## H-transfer step from adsorbed C2H5 to the Rh(211) surface, C2H5* → C2H4* + H*
optB88-vdW//rev-vdW-DF2 results
remark: the same calculation in rev-vdW-DF2 missed its lab check
activation energy from the adsorbed reactant: 0.25 eV

## BH3* → BH2* + H* on Ru(0001) precovered with 5.9 Cl/nm², surface cell area 1.02 nm²
rev-vdW-DF2 results
remark: this method missed its lab check on clean surfaces' barriers
activation energy from the adsorbed reactant: 0.22 eV
reverse activation barrier from the separately adsorbed products: 0.48 eV
transition-state energy relative to that on the clean surface, both referenced to the gas phase: 0.70 eV

## OH* → H* + O* on O-precovered Mo(110) (8.0 O atoms/nm²), surface cell area 1.12 nm²
optB88-vdW//rev-vdW-DF2 results
remark: the same calculation in rev-vdW-DF2 missed its lab check on clean surfaces' barriers; the layer rearranges into a higher form than its reference, and a lower one may exist
activation energy from the adsorbed reactant: 1.20 eV
reverse activation barrier from the separately adsorbed products: 1.79 eV
transition-state energy relative to that on the clean surface, both referenced to the gas phase: 0.74 eV

## splitting of adsorbed IrCl into iridium and chlorine adatoms on the (111) face of iridium already covered with 9.7 oxygen atoms per square nanometer, surface cell area 1.03 nm²
optB88-vdW//rev-vdW-DF2 results
remark: the same calculation in rev-vdW-DF2 missed its lab check on clean surfaces' barriers; the layer rearranges into a higher form than its reference, and a lower one may exist; the barrier may be too high, as the path starts above the reactants' lowest state; the saddle has no imaginary mode on a rigid slab; the search may have missed a lower arrangement of the layer
activation energy from the adsorbed reactant: 2.27 eV
reverse activation barrier from the separately adsorbed products: 1.59 eV